compound  space group  system  lab value  functional  remark  result
In3Ga3P2As4  Pm  S substituting for P (next to 1 Ga and 3 In), 1 in 4  -  vdW-DF-C09  doubtful: it includes the strain energy of another functional's geometry  energy of substitution -0.44 eV
HfCoNiSi2  I-4m2, No. 119  -  -  DFT-LDA  -  D(E) averaged from about 0.2 eV below to about 0.2 eV above EF 0.754 states/eV per atom; largest local magnetic moment (spin contribution) 0.000 μB
Au2In3Sn  R3m, No. 160  neutral vacant Au site (VAu) (next to 7 In and 1 Sn), 24-atom cell, μi = μi(pure element)  -  PET-OMAD-S (machine-learned potential)  -  E_f 1.07 eV
wurtzite GaAs  P63mc  (10-10) surface, 10.3 Å film  bulk GaAs (ZnS type, F-43m): band gap 1.35 eV (298 K)  HSE06@PBE  -  calculated lowest direct band-gap energy E_dir 1.644 eV